First-principles data

the tetragonal CaTi2Ir2(100) surface [I4/mmm, tetragonal] (film thickness 8.4 Å) was studied in DFT (PBEsol), where its surface formation energy equals 1.76 J/m^2.

monoclinic Rb2VSe5 [C2, monoclinic] was studied in MACE-MPA-0 (machine-learned potential) (remark: not the ground state; without LO-TO splitting), where its highest-frequency Γ mode without LO–TO splitting equals 369 cm⁻¹.